Task: estimate the r2SCAN+U result for trigonal BiCoAsO$_6$ (No. 149).
Answer: calculated density 7.02 g cm⁻³ and decomposition energy (negative if stable) 56 meV/atom

Q: What does r2SCAN+U give for orthorhombic perovskite CaCrO$_3$?
A: The calculated density is 4.44 g cm⁻³ and the decomposition energy (negative if stable) is 47 meV/atom.

Task: estimate the r2SCAN+rVV10 result for monoclinic cesium tetrachloroaurate (CsAuCl$_4$) (No. 15).
Answer: calculated density 4.34 g cm⁻³, decomposition energy (negative if stable) -54 meV/atom and cohesive energy 2.85 eV per atom
Measurements on CsAuCl4 (C2/c) find a density of 4.118 g/cm³ (monoclinic).

Task: estimate the r2SCAN+rVV10 result for tetragonal Cu$_2$GaS$_2$Br (No. 119).
Answer: calculated density 4.83 g cm⁻³, decomposition energy (negative if stable) 18 meV/atom and cohesive energy 3.74 eV per atom

Q: What does r2SCAN+U give for rhombohedral KPdVF$_6$ (No. 146)?
A: The calculated density is 3.79 g cm⁻³ and the decomposition energy (negative if stable) is 98 meV/atom.

Q: What does r2SCAN+U give for monoclinic CrO(SO$_4$) (No. 15)?
A: The calculated density is 3.39 g cm⁻³ and the total density of states (TDOS) at E$_F$ is 0.06 per eV per atom.

Task: estimate the r2SCAN meta-GGA result for orthorhombic Mn$_2$SnBi$_2$ (No. 72).
Answer: calculated density 8.65 g cm⁻³, cohesive energy 2.74 eV per atom and total density of states (TDOS) at E$_F$ 0.541 per eV per atom

Task: estimate the r2SCAN meta-GGA result for rhombohedral CaMo$_6$S$_8$ (No. 148).
Answer: calculated density 5.17 g cm⁻³, decomposition energy (negative if stable) -17 meV/atom, cohesive energy 5.00 eV per atom and total density of states (TDOS) at E$_F$ 0.68 per eV per atom

Task: estimate the r2SCAN+rVV10 result for rhombohedral Li$_3$CaVN$_3$ (No. 148).
Answer: calculated density 2.86 g cm⁻³, decomposition energy (negative if stable) 18 meV/atom and cohesive energy 4.37 eV per atom

Q: What does r2SCAN+U give for monoclinic Li$_3$FeO$_4$ (No. 15)?
A: The calculated density is 3.58 g cm⁻³ and the decomposition energy (negative if stable) is 7 meV/atom.

Q: What does r2SCAN meta-GGA give for orthorhombic NaTlS$_2$ (No. 43)?
A: The calculated density is 5.00 g cm⁻³ and the cohesive energy is 2.95 eV per atom.

Q: What does r2SCAN meta-GGA give for tetragonal copper bismuth oxide (Bi$_2$CuO$_4$) (No. 108)?
A: The calculated density is 8.35 g cm⁻³, the decomposition energy (negative if stable) is 88 meV/atom and the cohesive energy is 3.91 eV per atom.
Experiment gives Bi2CuO4 (kusachiite, P4/ncc) a density of 8.64 g/cm³ (X-ray density).

Task: estimate the r2SCAN+rVV10 result for orthorhombic dicalcium ferrite (Ca$_2$Fe$_2$O$_5$) (No. 46).
Answer: calculated density 4.11 g cm⁻³, decomposition energy (negative if stable) -29 meV/atom and cohesive energy 5.64 eV per atom
Experimentally, Ca2Fe2O5 (Pnma) has a density of 4.01 g/cm³.

Task: estimate the r2SCAN meta-GGA result for tetragonal CoRuP (No. 129).
Answer: calculated density 8.38 g cm⁻³, decomposition energy (negative if stable) 140 meV/atom, cohesive energy 5.15 eV per atom and total density of states (TDOS) at E$_F$ 0.83 per eV per atom

Task: estimate the r2SCAN meta-GGA result for KInTe2 (I-42d).
Answer: calculated density 4.17 g cm⁻³

Task: estimate the r2SCAN meta-GGA result for hexagonal CaCo$_4$B (No. 191).
Answer: calculated density 6.30 g cm⁻³, decomposition energy (negative if stable) 118 meV/atom, cohesive energy 4.57 eV per atom and total density of states (TDOS) at E$_F$ 1.06 per eV per atom

Task: estimate the r2SCAN+rVV10 result for tetragonal Cs$_4$MoO$_5$ (No. 82).
Answer: calculated density 4.32 g cm⁻³ and cohesive energy 4.29 eV per atom

Q: What does r2SCAN meta-GGA give for cubic Mn$_3$Ni$_8$Al$_5$ (No. 221)?
A: The calculated density is 6.70 g cm⁻³, the decomposition energy (negative if stable) is 15 meV/atom, the cohesive energy is 4.59 eV per atom and the total density of states (TDOS) at E$_F$ is 0.62 per eV per atom.

Task: estimate the r2SCAN meta-GGA result for orthorhombic RbY$_2$SbO$_5$ (No. 69).
Answer: calculated density 4.99 g cm⁻³, decomposition energy (negative if stable) 236 meV/atom and cohesive energy 5.52 eV per atom

Q: What does r2SCAN+U give for monoclinic FeRhF$_8$ (No. 12)?
A: The calculated density is 3.34 g cm⁻³ and the decomposition energy (negative if stable) is 4 meV/atom.

Q: What does GGA-PBE give for tetragonal KLa$_2$VO$_5$ (No. 140)?
A: The calculated density is 5.29 g cm⁻³, the decomposition energy (negative if stable) is 149 meV/atom and the cohesive energy is 6.07 eV per atom.

Q: What does r2SCAN meta-GGA give for gamma-gallium?
A: The calculated density is 6.34 g cm⁻³, the decomposition energy (negative if stable) is 83 meV/atom, the cohesive energy is 2.76 eV per atom and the total density of states (TDOS) at E$_F$ is 0.29 per eV per atom.
As measured, Ga (Cmce) has a density of 5.9 g/cm³ (298 K, rounded value) and a cohesive energy of 272 kJ/mol.

Task: estimate the r2SCAN meta-GGA result for Sr2NiSeO6 (Fm-3m).
Answer: calculated density 5.95 g cm⁻³, decomposition energy (negative if stable) 110 meV/atom and cohesive energy 4.67 eV per atom

Task: estimate the PBE+U result for triclinic LiNi$_2$MnO$_4$ (No. 1).
Answer: calculated density 5.27 g cm⁻³

Task: estimate the GGA-PBE result for monoclinic BaSiH$_6$ (No. 15).
Answer: calculated density 3.20 g cm⁻³, decomposition energy (negative if stable) -51 meV/atom and cohesive energy 2.75 eV per atom

Task: estimate the r2SCAN+rVV10 result for Sr3Zn2Sn2N6 (R-3m).
Answer: calculated density 6.57 g cm⁻³, decomposition energy (negative if stable) 42 meV/atom and cohesive energy 3.95 eV per atom

Q: What does r2SCAN meta-GGA give for rhombohedral Gd$_4$C$_2$NF (No. 160)?
A: The calculated density is 8.13 g cm⁻³, the cohesive energy is 6.00 eV per atom and the total density of states (TDOS) at E$_F$ is 0.039 per eV per atom.

Q: What does r2SCAN+rVV10 give for hexagonal Co(OH)Cl (No. 186)?
A: The calculated density is 3.77 g cm⁻³, the decomposition energy (negative if stable) is 28 meV/atom and the cohesive energy is 3.97 eV per atom.

Task: estimate the r2SCAN meta-GGA result for rutile manganese(II) fluoride (No. 136).
Answer: calculated density 3.96 g cm⁻³, decomposition energy (negative if stable) -160 meV/atom and cohesive energy 4.55 eV per atom
Experiment gives it a density of 3.98 g/cm³ (single crystal) and a cohesive energy of 4.44 eV per atom (heats of formation).

Task: estimate the r2SCAN meta-GGA result for cubic Cu$_2$NiO$_4$ (No. 227).
Answer: calculated density 5.98 g cm⁻³, decomposition energy (negative if stable) 104 meV/atom, cohesive energy 4.13 eV per atom and total density of states (TDOS) at E$_F$ 0.28 per eV per atom

Q: What does r2SCAN+U give for Co2Mn3O8 (R3m)?
A: The calculated density is 4.86 g cm⁻³.
Experiment gives Co2Mn3O8 (orthorhombic, Pmn21) a density of 5.13 g/cm³.

Task: estimate the r2SCAN meta-GGA result for hexagonal Sc$_2$Co$_3$Al (No. 194).
Answer: calculated density 5.56 g cm⁻³, decomposition energy (negative if stable) -6 meV/atom, cohesive energy 4.69 eV per atom and total density of states (TDOS) at E$_F$ 0.71 per eV per atom